Simulation summary

* H-terminated Ge(110) (one H per top Ge atom) with 2.2 H per nm² replaced by Br, periodic surface cell, 1.36 nm² in area: r²SCAN+rVV10 (remark: this method missed its lab check on level shifts) vacuum potential energy step change from the unmodified surface, relative to the deep-slab potential 0.65 eV
* fluorine-modified In<sub>2</sub>O<sub>3</sub>(111) (bixbyite, bare starting surface, 5.1 substitutions/nm², each replacing one O with 2 F), periodic surface cell, 1.78 nm² in area: HSE06//r²SCAN+rVV10 (remark: a rebuilt layer, which a real surface needn't reach) vacuum potential energy step change from the unmodified surface, relative to the deep-slab potential 0.75 eV
* reconstructed bare β-Ga<sub>2</sub>O<sub>3</sub>(010) after substitution of F for O (7.3 O sites per nm², 2 F per site), periodic surface cell, 1.37 nm² in area: r²SCAN+rVV10 (remark: a rebuilt layer, which a real surface needn't reach) vacuum potential energy step change from the unmodified surface, relative to the deep-slab potential 0.72 eV
* initially bare MgO(100), after replacing 5.7 O per nm² by 2 Br each, periodic surface cell, 1.41 nm² in area: rev-vdW-DF2//r²SCAN+rVV10 (remark: a rebuilt layer, which a real surface needn't reach) vacuum potential energy step change from the unmodified surface, relative to the deep-slab potential 2.23 eV
* initially bare tetragonal SrTiO3(001), TiO2-ended, after replacing 2.5 O per nm² by S, periodic surface cell, 1.21 nm² in area: r²SCAN+rVV10 (remark: a rebuilt layer, which a real surface needn't reach) vacuum potential energy step change from the unmodified surface, relative to the deep-slab potential -0.13 eV
* α-quartz SiO2(10-10) with 7.6 vicinal silanols per nm², after adsorbing 6.1 HCl per nm², periodic surface cell, 1.31 nm² in area: rev-vdW-DF2//r²SCAN+rVV10 vacuum potential energy step change from the unmodified surface, relative to the deep-slab potential 0.69 eV
* GaN (0001) face bearing NH<sub>3</sub> on one in four first-layer Ga atoms and NH<sub>2</sub> on all the others, once it has adsorbed 7.6 HF/nm², periodic surface cell, 1.05 nm² in area: RPBE//r²SCAN+rVV10 (remark: the polar slab has an unscreened field) vacuum potential energy step change from the unmodified surface, relative to the deep-slab potential 0.56 eV
* initially unpassivated silicon (111), 2×2 adatom model with rest atoms, after adsorbing 7.8 iodine atoms per nm², periodic surface cell, 1.53 nm² in area: HSE06//r²SCAN+rVV10 (remark: a rebuilt layer, which a real surface needn't reach; r2SCAN+rVV10 missed its lab check on level shifts) vacuum potential energy step change from the unmodified surface, relative to the deep-slab potential 0.36 eV